## Au2 Cd1 Ge1 S4 [Pmn2_1]
r2SCAN results
cell parameter a: 7.873 Å
cell parameter along the b axis: 7.204 Å
lattice constant c: 6.587 Å
mass density: 6.287 g/cm³
mean NN distance: 2.297 Å
minimum distance from Cd to its nearest neighbors: 2.542 Å

## IrGa2O6 [Pnnm], +1% uniaxial strain along [100]
r2SCAN results
cell parameter a: 4.546 Å
cell parameter along the b axis: 5.158 Å
lattice constant c: 8.333 Å
mass density: 7.269 g/cm³
mean NN distance: 1.933 Å
minimum distance from Ir to its nearest neighbors: 1.926 Å

## Au1 In1 Sb4 Sn4 [P2]
PBEsol results
cell parameter a: 6.585 Å
cell parameter along the b axis: 6.531 Å
lattice constant c: 6.637 Å
mass density: 7.998 g/cm³
mean NN distance: 2.920 Å
β (conventional cell): 112.1 °

## C6H4S4 [P2_1/c], 3 GPa
r2SCAN+D3(BJ) results
cell parameter a: 13.09 Å
cell parameter along the b axis: 3.645 Å
lattice constant c: 17.29 Å
mass density: 2.063 g/cm³
mean NN distance: 1.303 Å
minimum distance from S to its nearest neighbors: 1.731 Å

## Fe3 Ni2 Pd3 [Pmmm]
PBEsol results
cell parameter a: 3.608 Å
cell parameter along the b axis: 3.707 Å
lattice constant c: 7.468 Å
mass density: 10.04 g/cm³
mean NN distance: 2.558 Å

## K1 Na1 O6 Ta2 [Amm2], under biaxial strain of +1.5% in the (001) plane
PBEsol results
cell parameter a: 8.056 Å
cell parameter along the b axis: 5.698 Å
lattice constant c: 5.555 Å
mass density: 6.771 g/cm³
mean NN distance: 2.151 Å
minimum distance from K to its nearest neighbors: 2.777 Å

## C5 Fe1 Se5 [C2/c]
r2SCAN+rVV10 results
cell parameter a: 13.58 Å
cell parameter along the b axis: 7.680 Å
lattice constant c: 11.34 Å
mass density: 3.135 g/cm³
mean NN distance: 1.692 Å
β (conventional cell): 113.8 °

## B4 Hf3 [Immm], 10 GPa
r2SCAN results
cell parameter a: 3.139 Å
cell parameter along the b axis: 3.445 Å
lattice constant c: 14.40 Å
mass density: 12.34 g/cm³
mean NN distance: 2.098 Å
minimum distance from Hf to its nearest neighbors: 2.449 Å